Calculated properties

Ir4ZnAl3 (Pmmm) by r2SCAN meta-GGA => abs. cross section per particle volume (small sphere in water, 400–700 nm) 16 μm²/μm³, abs. cross section per particle volume (small sphere in water, 700–1350 nm) 8.3 μm²/μm³
ScPtGaSi (C2/m) by r2SCAN meta-GGA => abs. cross section per particle volume (small sphere in water, 400–700 nm) 12 μm²/μm³, abs. cross section per particle volume (small sphere in water, 700–1350 nm) 4.0 μm²/μm³
TlPdHo (P-62m) by r2SCAN meta-GGA => abs. cross section per particle volume (small sphere in water, 400–700 nm) 15 μm²/μm³, abs. cross section per particle volume (small sphere in water, 700–1350 nm) 5.8 μm²/μm³
ZrSb (P63/mmc) by r2SCAN+rVV10 => abs. cross section per particle volume (small sphere in water, 400–700 nm) 14 μm²/μm³, abs. cross section per particle volume (small sphere in water, 700–1350 nm) 7.3 μm²/μm³
IrNi5Co2 (Immm) by r2SCAN meta-GGA => abs. cross section per particle volume (small sphere in water, 400–700 nm) 11 μm²/μm³, abs. cross section per particle volume (small sphere in water, 700–1350 nm) 3.1 μm²/μm³
Ag6ScY2 (C2/m) by r2SCAN meta-GGA => abs. cross section per particle volume (small sphere in water, 400–700 nm) 22 μm²/μm³, abs. cross section per particle volume (small sphere in water, 700–1350 nm) 6.9 μm²/μm³
Ag2NaCl4 (Imma) by r2SCAN+rVV10 => abs. cross section per particle volume (small sphere in water, 400–700 nm) 6.5 μm²/μm³, abs. cross section per particle volume (small sphere in water, 700–1350 nm) 23 μm²/μm³
Bi2SnAu (P4/nmm) by r2SCAN+rVV10 => abs. cross section per particle volume (small sphere in water, 400–700 nm) 11 μm²/μm³, abs. cross section per particle volume (small sphere in water, 700–1350 nm) 3.1 μm²/μm³
Y2Ru3Si5 (Ibam) by r2SCAN meta-GGA => abs. cross section per particle volume (small sphere in water, 400–700 nm) 12 μm²/μm³, abs. cross section per particle volume (small sphere in water, 700–1350 nm) 5.0 μm²/μm³
GaZn2LaGe (Imm2) by r2SCAN meta-GGA => abs. cross section per particle volume (small sphere in water, 400–700 nm) 12 μm²/μm³, abs. cross section per particle volume (small sphere in water, 700–1350 nm) 4.4 μm²/μm³
GaZnAuAg (F-43m) by r2SCAN meta-GGA => abs. cross section per particle volume (small sphere in water, 400–700 nm) 11 μm²/μm³, abs. cross section per particle volume (small sphere in water, 700–1350 nm) 3.1 μm²/μm³
Zn15Mg2Sr2 (R-3m) by r2SCAN meta-GGA => abs. cross section per particle volume (small sphere in water, 400–700 nm) 9.8 μm²/μm³, abs. cross section per particle volume (small sphere in water, 700–1350 nm) 3.2 μm²/μm³
RhZrAs (Pnma) by r2SCAN meta-GGA => abs. cross section per particle volume (small sphere in water, 400–700 nm) 11 μm²/μm³, abs. cross section per particle volume (small sphere in water, 700–1350 nm) 3.0 μm²/μm³
Ru4YSb12 (Im-3) by r2SCAN meta-GGA => abs. cross section per particle volume (small sphere in water, 400–700 nm) 7.5 μm²/μm³, abs. cross section per particle volume (small sphere in water, 700–1350 nm) 2.8 μm²/μm³
Co6VSi (P4/mmm) by r2SCAN meta-GGA => abs. cross section per particle volume (small sphere in water, 400–700 nm) 11 μm²/μm³, abs. cross section per particle volume (small sphere in water, 700–1350 nm) 3.0 μm²/μm³
Bi4SnAg3Ba2 (P-4m2) by r2SCAN+rVV10 => abs. cross section per particle volume (small sphere in water, 400–700 nm) 15 μm²/μm³, abs. cross section per particle volume (small sphere in water, 700–1350 nm) 6.1 μm²/μm³
Pd2Mg3Y (Immm) by r2SCAN meta-GGA => abs. cross section per particle volume (small sphere in water, 400–700 nm) 27 μm²/μm³, abs. cross section per particle volume (small sphere in water, 700–1350 nm) 4.1 μm²/μm³
Rh2BaAs2 (C2/c) by r2SCAN meta-GGA => abs. cross section per particle volume (small sphere in water, 400–700 nm) 21 μm²/μm³, abs. cross section per particle volume (small sphere in water, 700–1350 nm) 6.5 μm²/μm³
InZnMg2 (P4/mmm) by r2SCAN meta-GGA => abs. cross section per particle volume (small sphere in water, 400–700 nm) 7.1 μm²/μm³, abs. cross section per particle volume (small sphere in water, 700–1350 nm) 1.4 μm²/μm³
Ce2ONSe (P3m1) by r2SCAN meta-GGA => abs. cross section per particle volume (small sphere in water, 400–700 nm) 8.5 μm²/μm³, abs. cross section per particle volume (small sphere in water, 700–1350 nm) 1.0 μm²/μm³
Ni2TbSi2 (I4/mmm) by r2SCAN meta-GGA => abs. cross section per particle volume (small sphere in water, 400–700 nm) 22 μm²/μm³, abs. cross section per particle volume (small sphere in water, 700–1350 nm) 7.3 μm²/μm³
Cu3GaTe4 (R3m) by r2SCAN+rVV10 => abs. cross section per particle volume (small sphere in water, 400–700 nm) 15 μm²/μm³, abs. cross section per particle volume (small sphere in water, 700–1350 nm) 19 μm²/μm³
In2Pt2La (I4/mmm) by r2SCAN meta-GGA => abs. cross section per particle volume (small sphere in water, 400–700 nm) 20 μm²/μm³, abs. cross section per particle volume (small sphere in water, 700–1350 nm) 6.9 μm²/μm³
TaPdPt6 (P4/mmm) by r2SCAN meta-GGA => abs. cross section per particle volume (small sphere in water, 400–700 nm) 8.9 μm²/μm³, abs. cross section per particle volume (small sphere in water, 700–1350 nm) 3.6 μm²/μm³